CoIr₂Al₄ (R3̄m, rhombohedral) | r2SCAN meta-GGA | Co local moment: 1.11 μ_B
VMn₆Ge (P4/mmm, tetragonal) | r2SCAN meta-GGA | V local moment: -2.13 μ_B | Ge local moment: -0.14 μ_B
TlAgPuBr₅ (C2/c, monoclinic) | r²SCAN+U | Pu local moment: 4.81 μ_B
CsKPuF6 (P-31c) | r2SCAN meta-GGA | Pu local moment: 3.51 μ_B
C₁₁H₁₅NO₇S₂V (P1̄, triclinic) | r²SCAN+rVV10 | V local moment: 0.69 μ_B
HfFeCoB₂ (I4̄m2, tetragonal) | r2SCAN meta-GGA | Fe local moment: 2.20 μ_B | Co local moment: 0.99 μ_B | B local moment: -0.04 μ_B
AcPu₂N₄ (Fd3̄m, cubic) | r2SCAN meta-GGA | Pu local moment: 3.42 μ_B | N local moment: -0.18 μ_B
Sc₄CoCu₂Zn (R3̄m, rhombohedral) | r2SCAN meta-GGA | Co local moment: 1.31 μ_B | Zn local moment: 0.04 μ_B
BaPtPuO₆ (P3̄1c, trigonal) | r2SCAN meta-GGA | Pu local moment: 2.15 μ_B | O local moment: -0.08 μ_B
CrMn₃ (P4/mmm, tetragonal) | r2SCAN meta-GGA | Cr local moment: -3.17 μ_B
CaLaNiFeO₆ (Pc, monoclinic) | r²SCAN+U | Ni local moment: 1.44 μ_B | Fe local moment: 3.18 μ_B
Fr2RbRuF6 (Fm-3m) | r2SCAN meta-GGA | Ru local moment: 0.64 μ_B